Within r²SCAN, a neutral O vacancy (next to 1 Mg and 3 Zn) in MgZnO2 (P-421m) (32-atom cell) is found to have a mean radial shift ⟨Δr⟩ of the defect's first neighbours (negative if inward) of -0.151 angstrom and a displacement d<sub>max</sub> of the most displaced host atom of 0.262 angstrom. Within r²SCAN, a neutral Li-on-Nb antisite in ferroelectric LiNbO3 (R3c) (40-atom cell) is found to have a mean radial shift ⟨Δr⟩ of the defect's first neighbours (negative if inward) of 0.086 angstrom and a displacement d<sub>max</sub> of the most displaced host atom of 0.186 angstrom. Within r²SCAN, the point defect V<sub>O</sub><sup>0</sup> in terlinguaite (Hg<sub>2</sub>OCl) (32-atom simulation cell) is found to have a mean radial shift ⟨Δr⟩ of the defect's first neighbours (negative if inward) of -0.075 angstrom and a displacement d<sub>max</sub> of the most displaced host atom of 0.608 angstrom. Within r²SCAN, the point defect V<sub>Rh</sub><sup>0</sup> in Co<sub>2</sub>RhFe<sub>3</sub> (P4/mmm) (24-atom simulation cell) (remark: doubtful: the result may have an error that comes from the set-up or the analysis) is found to have a mean radial shift ⟨Δr⟩ of the defect's first neighbours (negative if inward) of -0.046 angstrom. Within r²SCAN, the point defect V<sub>Si</sub><sup>0</sup> (site 3 of 6) in ordered Si<sub>0.5</sub>Sn<sub>0.5</sub> (Pmm2) (24-atom simulation cell) (remark: doubtful: a label or description may not fit the structure that was computed) is found to have a mean radial shift ⟨Δr⟩ of the defect's first neighbours (negative if inward) of -0.491 angstrom. The point defect V<sub>Ti</sub><sup>0</sup> (site 2 of 3) in ordered Hf<sub>0.25</sub>Ti<sub>0.75</sub>O<sub>2</sub> (Cm) (36-atom simulation cell) was studied in HSE, where its mean radial shift ⟨Δr⟩ of the defect's first neighbours (negative if inward) equals 0.220 angstrom and its displacement d<sub>max</sub> of the most displaced host atom equals 0.574 angstrom. Within r²SCAN, the point defect V<sub>S</sub><sup>0</sup> (next to 6 Sc) in ZrSc<sub>2</sub>S<sub>3</sub> (P6<sub>3</sub>/mmc) (36-atom simulation cell) is found to have a mean radial shift ⟨Δr⟩ of the defect's first neighbours (negative if inward) of 0.038 angstrom and a displacement d<sub>max</sub> of the most displaced host atom of 0.052 angstrom. The point defect Sr<sub>Pt</sub><sup>0</sup> in ZnPtSrBa (R3m) (28-atom simulation cell) was studied in r²SCAN, where its mean radial shift ⟨Δr⟩ of the defect's first neighbours (negative if inward) equals 0.266 angstrom and its displacement d<sub>max</sub> of the most displaced host atom equals 0.415 angstrom. The point defect V<sub>Zn</sub><sup>0</sup> (5-fold site) in Ga<sub>5</sub>Zn<sub>3</sub>Sr<sub>2</sub> (P-4m2) (30-atom simulation cell) was studied in r²SCAN, where its mean radial shift ⟨Δr⟩ of the defect's first neighbours (negative if inward) equals -0.128 angstrom and its displacement d<sub>max</sub> of the most displaced host atom equals 0.188 angstrom. The point defect V<sub>Na</sub><sup>0</sup> in Na<sub>3</sub>PoF (Pm-3m) (40-atom simulation cell) was studied in r²SCAN, where its mean radial shift ⟨Δr⟩ of the defect's first neighbours (negative if inward) equals 0.173 angstrom and its displacement d<sub>max</sub> of the most displaced host atom equals 0.173 angstrom. Within r²SCAN, the point defect Sb<sub>In</sub><sup>0</sup> (site 1 of 3) in GaIn<sub>5</sub>P<sub>4</sub>Sb<sub>2</sub> (C222) (24-atom simulation cell) is found to have a mean radial shift ⟨Δr⟩ of the defect's first neighbours (negative if inward) of 0.112 angstrom and a displacement d<sub>max</sub> of the most displaced host atom of 0.196 angstrom. Within r²SCAN, the point defect V<sub>C</sub><sup>0</sup> in SnTi<sub>3</sub>C (Cmcm) (30-atom simulation cell) is found to have a mean radial shift ⟨Δr⟩ of the defect's first neighbours (negative if inward) of 0.039 angstrom and a displacement d<sub>max</sub> of the most displaced host atom of 0.100 angstrom.